First-principles data

Task: estimate the classical Monte Carlo in a field (on HSE06's couplings and r2SCAN+U's moments) result for triclinic SnV$_{3}$O$_{8}$ [P1].
Answer: peak magnitude of ΔS$_{M}$ per unit volume for μ₀ΔH = 5 T 33 mJ/(cm³ K) and maximum magnetic entropy change for a field change of 5 T 6.2 J/(kg K)